Calculated properties

HSE06 ΔSCF on r2SCAN geometries predicts that a Zn atom (neighbours O at 1.91, 1.96 and 2.07 Å; H at 1.59 Å; nearest metal Zn at 2.85 Å; 1.59 Å from the defect) at an O vacancy holding one H (charge -1; as H on metal; the missing O was bonded to 1 Ga and 2 Zn; nearest metals Zn at 1.6 Å, Ga at 1.7 Å, Zn at 2.1 Å, Zn at 2.8 Å and Zn at 3.7 Å) in low-density a-InGaZnO$_{4}$ model with ρ = 5.24 g·cm⁻³ (remark: not checked against measurements; a learned potential made the glass; it may ionize in a larger cell; metals trap two of the electrons, and in HSE06 such forms are almost never as stable as charge +1; without the cell's charged background, about 0.2 eV higher per unit of positive charge) has a zinc 2p core-level binding energy minus its mean value in the film without defects of -0.25 eV.